First-principles data

revPBE gives V_S⁰ in ordered MgS₀.₂₅Se₀.₇₅ in R3m (32-atom supercell, elemental reference states) (remark: doubtful: it includes the strain energy of another functional's geometry) an E_f of 3.89 eV.

RPBE+D3 predicts that V_Al⁰ (site 2 of 3) in ordered In₀.₅Al₁.₅O₃ in R3 (40-atom supercell, elemental reference states) (remark: doubtful: it includes the strain energy of another functional's geometry) has an E_f of 11.68 eV.

rev-vdW-DF2 gives V_Sb⁰ (site 1 of 2) in GeSb₂Se₄ in R3m (28-atom supercell, elemental reference states) an E_f of 1.39 eV.

PET-OMat-S (machine-learned potential) predicts that As_Zn⁰ in NaZnAs in P4/nmm ((001) biaxial strain ε = +2.25%, 24-atom cell, relative to the pure elements) has an E_f of 1.76 eV.

DFT (r2SCAN) gives V_P⁰ (site 1 of 2) in orthorhombic cadmium diphosphide (Cd-rich limit, 24-atom supercell) an E_f of 1.99 eV.

DFT-LDA predicts that V_O⁰ (next to 4 Sn) in ordered Sn₀.₅Ge₀.₅O in P4/nmm (32-atom supercell, elemental reference states) has an E_f of 4.10 eV.

DFT (PBE) gives a neutral Se interstitial in Mo2S3Se in Pmm2 (24-atom cell, from the pure elements) (remark: doubtful: it includes the strain energy of another functional's geometry) an E_f of 3.10 eV.

MACE-MPA-0 (machine-learned potential) predicts that V_Sn⁰ in ordered Sn₀.₅Si₀.₅O₂ in P4̄2₁m (24-atom supercell, elemental reference states) has an E_f of 9.94 eV.

PET-OMAD-S (machine-learned potential) predicts that V_Zn⁰ in C15 HfZn₂ in Fd3̄m (Zn-rich limit, 24-atom supercell) has an E_f of 1.90 eV.

DFT (PBE) gives C_N⁰ (site 4 of 4) in Hf₄TiCN₄ in Cm (30-atom supercell, elemental reference states) an E_f of 1.31 eV.

DFT (PBE) gives Hᵢ⁰ in wurtzite gallium phosphide (Ga-rich limit, 36-atom supercell) (remark: doubtful) an E_f of 1.86 eV.

DFT (PBE) gives V_Ti⁰ in FeB-type titanium monosilicide (Si-rich limit, 32-atom supercell) an E_f of 1.71 eV.

DFT (PBEsol) gives a neutral Zn-on-Se antisite (site 3 of 3) in Zn4TeSe3 in R3m (32-atom cell, from the pure elements) (remark: doubtful) an E_f of 3.77 eV.

SevenNet-0 (machine-learned potential) gives a neutral Mg interstitial in orthorhombic MgSiN2 in Pna21 (32-atom cell, from the pure elements) an E_f of 4.92 eV.

SevenNet-0 (machine-learned potential) gives Si_Pt⁰ (4-fold site) in YPt₂Si₂ in P4/nmm (30-atom supercell, elemental reference states) an E_f of 1.52 eV.

r2SCAN+rVV10 gives Si_Ge⁰ (site 1 of 2) in ordered Ge₀.₃Si₀.₇ in Imm2 (Si-rich limit, 30-atom supercell) (remark: doubtful: it includes the strain energy of another functional's geometry) an E_f of 0.02 eV.

PET-OMat-S (machine-learned potential) gives V_Zn⁰ (site 1 of 2) in ordered Mg₀.₅Zn₀.₅Te in R3m (32-atom supercell, elemental reference states) an E_f of 2.25 eV.

DFT (PBEsol) gives Al_Ru⁰ in Ru₂Al₃ in I4/mmm (Al-rich limit, 25-atom supercell) an E_f of -0.10 eV.

PET-MAD-S 1.6 (machine-learned potential) predicts that Geᵢ⁰ in Sn₂GeSi₉ in P31m (36-atom supercell, elemental reference states) has an E_f of 2.93 eV.

SevenNet-0+D3(BJ) (machine-learned potential) predicts that a neutral P-on-As antisite (site 3 of 4) in Ga5AlP2As4 in Pm (24-atom cell, from the pure elements) has an E_f of -0.23 eV.

DFT (r2SCAN) gives a neutral Pt-on-S antisite in PtSTe in P3m1 (27-atom cell, from the pure elements) (remark: doubtful: it includes the strain energy of another functional's geometry) an E_f of 0.02 eV.

PBE+D3(BJ) predicts that Oᵢ⁰ in ordered In₀.₅Ga₀.₅S in R3m (28-atom supercell, elemental reference states) has an E_f of -0.54 eV.

DFT (PBE) predicts that a neutral O interstitial in Ga3AlO6 in Cm (30-atom cell, from the pure elements) (remark: doubtful: it includes the strain energy of another functional's geometry) has an E_f of 2.60 eV.

AM05 predicts that a neutral As vacancy (8-fold site) in WAs2 in C2/m (36-atom cell, As-rich) (remark: doubtful: it includes the strain energy of another functional's geometry) has an E_f of 2.65 eV.